Task: estimate the PBEsol result for Cd2Zn5Se7 (No. 160).
Answer: elastic Debye temperature θ_D 238.1 K

Task: estimate the MACE-MPA-0 (machine-learned potential) result for InScAlN3 (No. 12).
Answer: elastic Debye temperature θ_D 675.3 K